At the LDA level, Ru substituting for Si in orthorhombic SiS2 (space group Ibam) (1 in 16) shows a theoretical occupied-unoccupied gap of 0.366 eV.
According to r2SCAN+rVV10, ordered InP0.5Sb0.5 (space group Pm, #6) has a theoretical occupied-unoccupied gap of 0.067 eV.
At the revM11 level, neutral interstitial F in Li2MoOF5 (space group Cm, #8) (27-atom host supercell) shows a theoretical occupied-unoccupied gap of 9.042 eV, a M_tot per cell of 2 μ_B and a maximum local spin moment of 0.951 μ_B.
At the TASK level, a neutral Ti vacancy (next to 4 S and 2 Se) in a sheet of Hf3Ti2S4Se6 (30-atom cell) shows a theoretical occupied-unoccupied gap of 0.000 eV.
At the r2SCAN level, ordered Cd0.5Zn0.5S0.625Te0.375 (space group P3m1, #156) shows a theoretical occupied-unoccupied gap of 0.182 eV.
According to HISS, N replacing S (site 1 of 3) in ordered In0.625Ga0.375Se0.625S0.375 (space group P3m1, #156) (1/9 substitution) has a theoretical occupied-unoccupied gap of 0.586 eV.
At the DD-RSH-CAM level, Te replacing Zn in wurtzite ZnO (space group P6_3mc, #186) (5.56% Te doping) shows a theoretical occupied-unoccupied gap of 2.183 eV.
At the r2SCAN+rVV10 level, As replacing Se (site 2 of 9) in a sheet of HfSn4SSe9 (1/18 substitution) shows a theoretical occupied-unoccupied gap of 0.000 eV.